DFT results

With HSE06, we obtain for oxygen vacancy with incorporated nitrogen near the interface between amorphous Al2O3 and the amorphous In3GaZn2O8 beneath it (0.4 Å into the amorphous Al2O3 from interface 2) (remark: one site in one model; a metastable level; the defect moves or rebonds away from this site; includes a wider rearrangement of the stack; this method missed its lab check) a transition level above valence band of amorphous In3GaZn2O8 (+4/+3) of 1.96 eV and a transition level above valence band of amorphous In3GaZn2O8 (+3/+2) of 0.94 eV.
Calculations on near-interfacial F_i defect in an a-HfO2/a-In3GaZn2O8 stack (0.6 Å into the amorphous HfO2 from interface 2, bonded to 1 Hf at charge +1, bonded to 2 Hf at charge -1) with TASK (remark: one site in one model; a metastable level in HSE06; includes a wider rearrangement of the stack; involves a charge at which the stack's own anions bond to each other; not converged with the cell's size; the same calculation in HSE06 missed its lab check) yield a transition level above valence band of amorphous In3GaZn2O8 (+1/0) of 0.35 eV.